Task: estimate the r2SCAN with a full core hole result for an O atom (neighbours Ga at 1.87 Å (which has 4 O), Zn at 1.99 Å (5 O), In at 2.22 Å (6 O), In at 2.29 Å (6 O)) in amorphous InGaZnO4 generated with a cooling rate of 3 K/ps (defect-free, quenched sample 8, 1 eV broadening, energy scale calibrated to ZnO's measured peak) (remark: such values missed their lab check; a learned potential made the glass).
Answer: onset of the O K-edge absorption (where the cross-section reaches 0.25 Mb) 532.57 eV, centroid of the O K-edge absorption (over 528 to 548 eV) 538.65 eV, peak energy of the O K-edge absorption (1st of 4 peaks) 534.5 eV, peak energy of the O K-edge absorption (2nd of 4 peaks) 537.2 eV, peak energy of the O K-edge absorption (3rd of 4 peaks) 540.4 eV and peak energy of the O K-edge absorption (4th of 4 peaks) 547.0 eV